Computed values

With revPBE, we obtain for CoInNi (P3m1) (on the lattice of CoAgNi) a total magnetic moment per atom of 0.00 μ_B/atom. With LAK, we obtain for calcite-type FeBO₃ a total magnetic moment per atom of 0.00 μ_B/atom.